Computed values

formula  symmetry  case  theory  remark  result
CO2-III  Cmce  at 2 GPa  rev-vdW-DF2  -  hole effective mass (harmonic mean over directions) 2.419 m_e
CaSbO3  No. 12  -  DFT-PBEsol  -  hole effective mass (harmonic mean over directions) 1.041 m_e; polycrystalline shear modulus in the Voigt-Reuss-Hill approximation 51.58 GPa; Young's modulus (Voigt–Reuss–Hill average) 137.9 GPa; Poisson's ratio from the Hill-averaged bulk and shear moduli 0.337; longitudinal sound velocity vl (polycrystalline) 6.369 km s⁻¹
Hg3Bi2S2Cl8  No. 12  +0.8% biaxial strain in the (100) plane  r2SCAN+D3(BJ)  -  hole effective mass (harmonic mean over directions) 1.550 m_e; strain energy Es 0.396 meV/atom; average in-plane stress (tensile positive) 0.391 GPa
Au2GaAsSe4  I-4  -  DFT-PBEsol  doubtful: the gap is so narrow that the bands may be inverted  hole effective mass (harmonic mean over directions) 1.005 m_e
berndtite (SnS2)  No. 164  +3.6% shear strain between [1-100] and [11-20]  TASK  doubtful  hole effective mass (harmonic mean over directions) 1.333 m_e
Si2H7NS  No. 9  +1.5% biaxial strain in the (001) plane, other dimensions held  TASK  doubtful  hole effective mass (harmonic mean over directions) 2.056 m_e
Rb2TaNbO6  No. 44  on the lattice of K2TaNbO6  DFT (r2SCAN)  doubtful  hole effective mass (harmonic mean over directions) 1.429 m_e
Th4N2Sb2SO  No. 21  -  DFT (r2SCAN)  -  hole effective mass (harmonic mean over directions) 0.302 m_e; median energy of optical excitations 3.187 eV
Ca2NCl  R-3m  +4.5% shear strain between [1-100] and [11-20]  LDA (VWN)  doubtful  hole effective mass (harmonic mean over directions) 2.091 m_e
hexachlorobenzene (C6Cl6)  -  +1% biaxial strain in the (100) plane, other dimensions held  rVV10  doubtful  hole effective mass (harmonic mean over directions) 3.059 m_e
Sr5BiPO2  No. 8  -  DFT (r2SCAN)  -  hole effective mass (harmonic mean over directions) 1.010 m_e; median energy of optical excitations 3.989 eV
LaY2Al3O9  No. 8  -  DFT (r2SCAN)  doubtful  hole effective mass (harmonic mean over directions) 4.671 m_e
theta-Al2O3  -  +3.6% uniaxial strain along [100], other dimensions held  mBJ  -  hole effective mass (harmonic mean over directions) 4.410 m_e
In4AlP4As  R3m  +2% biaxial strain in the (11-20) plane  DFT (r2SCAN)  -  hole effective mass (harmonic mean over directions) 0.180 m_e; strain energy Es 8.590 meV/atom; average in-plane stress (tensile positive) 2.706 GPa
SrCdSCl2  No. 10  -  r2SCAN+rVV10  -  hole effective mass (harmonic mean over directions) 0.810 m_e
GeSc2Te4  No. 119  -  hybrid DFT (HSE06)  doubtful  hole effective mass (harmonic mean over directions) 0.397 m_e
Sr2CaMgCl8  Cmmm  -  DFT (r2SCAN)  -  hole effective mass (harmonic mean over directions) 2.536 m_e
Ca5P8  C2/m  +2% biaxial strain in the (001) plane, other dimensions held  DFT (r2SCAN)  -  hole effective mass (harmonic mean over directions) 0.740 m_e; strain energy Es 7.331 meV/atom; average in-plane stress (tensile positive) 2.583 GPa
Ag2HfSO6  No. 225  at 5 GPa  DFT-PBEsol  doubtful  hole effective mass (harmonic mean over directions) 2.967 m_e
SrMoO4  No. 88  at 16 GPa  GLLB-SC  doubtful  hole effective mass (harmonic mean over directions) 3.305 m_e
CH7N7O4  No. 7  -1% biaxial strain in the (001) plane  DFT (LDA)  doubtful  hole effective mass (harmonic mean over directions) 4.016 m_e
C28H14O6  No. 14  at 4 GPa  SCC-DFTB+LJ (tight binding)  doubtful  hole effective mass (harmonic mean over directions) 7.316 m_e
InAl3P3Sb  Pmm2  -1% uniaxial strain along [001]  DFT (r2SCAN)  doubtful  hole effective mass (harmonic mean over directions) 0.289 m_e
In2Ga2Al3P7  No. 160  -  DFT (r2SCAN)  -  hole effective mass (harmonic mean over directions) 0.335 m_e